DFT results

hexagonal wurtzite AlN with a cation-site Mg fraction of 8.33% and an anion-site O fraction of 8.33% (unstressed, disorder represented by a single Al44Mg4N44O4 quasirandom cell) was studied in r²SCAN+rVV10, where its ε_11^S (static, ⊥ c) equals 7.64 and its static dielectric tensor component ε_33 at fixed strain equals 9.24.
Within r²SCAN, wurtzite AlN with Gd on 33.3% of the cation sites ((0001) film at -3% biaxial strain, one quasi-random Al32Gd16N48 cell) (remark: not checked against measurements) is found to have an ε_11^S (static, ⊥ c) of 11.04 and a static dielectric tensor component ε_33 at fixed strain of 12.55.
Within r²SCAN+rVV10, w-Al0.83Sc0.17N:Gd with Gd at 4.17% of cation sites (unstressed, disorder represented by a single Al38Sc8Gd2N48 quasirandom cell) is found to have an ε_11^S (static, ⊥ c) of 9.04 and a static dielectric tensor component ε_33 at fixed strain of 11.27.
Within r²SCAN+rVV10, w-Al0.67Sc0.33N:Gd with Gd at 12.5% of cation sites (unstressed, disorder represented by a single Al26Sc16Gd6N48 quasirandom cell) is found to have an ε_11^S (static, ⊥ c) of 10.59 and a static dielectric tensor component ε_33 at fixed strain of 14.91.
w-Al0.83Sc0.17N:Gd with Gd at 16.7% of cation sites (unstressed, disorder represented by a single Al32Sc8Gd8N48 quasirandom cell) was studied in DFT-LDA, where its ε_11^S (static, ⊥ c) equals 10.64 and its static dielectric tensor component ε_33 at fixed strain equals 13.60.
wurtzite-structure GaN containing 4.17 at.% zinc and 2.08 at.% tantalum relative to total cations (unstressed, disorder represented by a single Ga45Zn2TaN48 quasirandom cell) was studied in DFT-LDA (remark: not checked against measurements), where its ε_11^S (static, ⊥ c) equals 10.06 and its static dielectric tensor component ε_33 at fixed strain equals 11.23.
hexagonal wurtzite GaN with a cation-site Mg fraction of 8.33% and an anion-site O fraction of 8.33% (unstressed, disorder represented by a single Ga44Mg4N44O4 quasirandom cell) was studied in GGA-PBEsol (remark: not checked against measurements), where its ε_11^S (static, ⊥ c) equals 9.98 and its static dielectric tensor component ε_33 at fixed strain equals 11.23.
Within GGA-PBEsol, w-GaN:In with In at 25% of cation sites (unstressed, disorder represented by a single Ga36In12N48 quasirandom cell) (remark: not checked against measurements) is found to have an ε_11^S (static, ⊥ c) of 11.14 and a static dielectric tensor component ε_33 at fixed strain of 12.38.